Simulation summary

According to MACE-MPA-0 (machine-learned potential), ordered Na0.5K0.5H (space group P4/mmm) has an elastic constant C44 of 13.55 GPa, a Poisson's ratio (Hill average) of 0.214, a longitudinal speed of sound in a polycrystal of 5.241 km/s, a transverse speed of sound in a polycrystal of 3.161 km/s and an elastic Debye temperature of 392.0 K.

At the PBEsol level, a neutral Mg vacancy (10-fold site) in Al1 Mg4 Sb1 (space group R-3m) (24-atom host supercell, chemical potentials taken from the elemental phases) (remark: doubtful) shows a formation energy of 1.2 eV.

According to HSE06, the (11-20) surface of AgGaNBr (space group R3m) (5.0 Å film) has a calculated band gap of 1.7 eV.

According to PBEsol, the (100) surface of HfTiO4 (space group I-4m2) (7.8 Å film) has an ionization potential of 6.9 eV.

According to LAK, a neutral Zr antisite on the vanadium site in C15 ZrV2 (space group Fd-3m) (Zr-rich limit, 24-atom supercell) (remark: doubtful: it includes the strain energy of another functional's geometry) has a formation energy of 1.3 eV.

At the PBE level, S6 Se1 Sn4 Te1 (space group R3m) shows a volume of 27 Å³/atom.

According to PBE, Ca2 N2 Zn1 (space group I4/mmm) has a lattice constant a of 3.595 Å, a lattice constant c of 12.59 Å, a density of 3.543 g/cm³, a mean distance to the nearest neighbour of 2.062 Å and a mean distance from Ca to its 5 nearest neighbours of 2.521 Å. In the lab, it shows a = 3.583, c = 12.658 Å.

At the PBE level, Al5 As2 P1 Sb2 (space group P1) shows a calculated widest gap near the Fermi level of 0.907 eV and a calculated gap between filled and empty levels of 0.907 eV.

At the PET-OMAD-S (machine-learned potential) level, a neutral Al vacancy (site 2 of 5) in CuAl5 (space group P-3m1) (48-atom cell, Al-rich) shows a formation energy of 0.7 eV.

According to LDA, ordered Si0.5Ge0.5 (space group Iba2) has a density of states within about 0.4 eV of the Fermi level of 0.162 states/eV per atom.

At the PBEsol level, the (10-10) surface of wurtzite GaAs (space group P63mc) (13.9 Å film) shows an ionization potential of 4.9 eV. Measurements on GaAs (phase not stated) find an ionisation energy of 5.47 eV (photothreshold).

At the PBE level, a (11-20)-oriented Cd1 Hg1 S1 Se1 surface (space group P3m1) (thickness t = 4.3 Å) shows a calculated band gap of 1.8 eV.

At the rev-vdW-DF2 level, ordered NbS1.5Se0.5 (space group P3m1) (remark: doubtful) shows a density of states within about 0.4 eV of the Fermi level of 0.689 states/eV per atom.

At the PBE+D3(BJ) level, a sheet of ordered In0.5Ga0.5Se (space group R3m) (layer count 3) shows a mean distance to the nearest neighbour of 2.572 Å, a height between the outermost atoms of 21.45 Å and a mean spacing of the layers of 8.163 Å.

According to r2SCAN, the (100) surface of PdNiGe (space group Pmn21) (5.9 Å film) has a density of states within about 0.2 eV of the Fermi level of 0.587 states/eV per atom.

At the PET-OMat-S (machine-learned potential) level, the (010) surface of Pb3Sn2Se2Te3 (space group Imm2) (6.3 Å film) shows a surface energy of 0.1 J/m2.

At the LDA level, a sheet of Bi2 Te3 (space group R-3m) (thickness 1 layer) (remark: doubtful: it includes the strain energy of another functional's geometry) shows a formation energy of -0.1 eV/atom.

According to PBE, a (11-20)-oriented In1 Pd1 Sn1 surface (space group P3m1) (thickness t = 3.4 Å) has a calculated band gap of 0.0 eV.

At the PBE0@PBE level, a (0001)-oriented α-quartz GeO2 surface (thickness t = 5.7 Å) shows a calculated smallest direct gap of 4.431 eV. As measured, bulk GeO2 (hexagonal, quartz type, P3121) has a band gap of 6.6 eV.

According to PBE, N1 Ti1 Zr1 (space group Pmn21) has a bulk modulus of 183 GPa.

At the LDA level, Ge1 Ni1 Pd3 Pt2 Si2 (space group Pm) (remark: doubtful: it includes the strain energy of another functional's geometry) shows a formation energy of -0.6 eV/atom.

At the r2SCAN level, a sheet of VOCl (space group Pmmn) (1 layer) shows an electron affinity of 5.5 eV.

At the PW91 level, ordered Ge0.9Sn0.05Si0.05 (space group Cm) shows a calculated band gap of 0.0 eV.

According to PBE, substitutional As on the S site (next to 3 Sb and 3 Sn) in a sheet of Bi1 S4 Sb1 Sn1 (1 out of 16) has a lattice constant a of 4.047 Å, a height between the outermost atoms of 9.959 Å, a mean distance from the doped site to its 6 nearest neighbours of 2.909 Å and a change in area per atom of 1.357 %.

At the optB86b-vdW level, Hf2Ti3N5 (space group R-3m) shows a density of states within about 0.4 eV of the Fermi level of 0.395 states/eV per atom.

According to LAK, C1 N4 Nb4 Si1 Ta4 (space group C222) has a density of states within about 0.4 eV of the Fermi level of 0.378 states/eV per atom.

At the PBEsol level, In3GaPSb3 (space group Pmm2) shows a formation energy of -0.1 eV/atom.

According to PET-OMat-S (machine-learned potential), a neutral Cd-on-Zn antisite (site 2 of 2) in CdZnS2 (space group P3m1) (32-atom cell, from the pure elements) has a formation energy of 0.3 eV.

According to HSE06@PBE, a (11-20)-oriented ordered Ga0.5Al0.5Sb surface (space group P3m1) (thickness t = 6.5 Å) has an electron affinity of 4.4 eV.

At the r2SCAN level, a substitutional Hf impurity in Sc (space group Fm-3m) (1 out of 27) shows a lattice constant a of 4.638 Å, a mean distance from the doped site to its 12 nearest neighbours of 3.222 Å and a change in volume per atom of -0.643 %.

According to PBEsol, Al3 Ga2 In1 P6 (space group Cm) has a calculated widest gap near the Fermi level of 1.400 eV and a calculated gap between filled and empty levels of 1.400 eV.

According to PBEsol, a neutral Cs vacancy in paraelectric CsH2PO4 (32-atom host supercell, chemical potentials taken from the elemental phases) has a formation energy of 5.5 eV.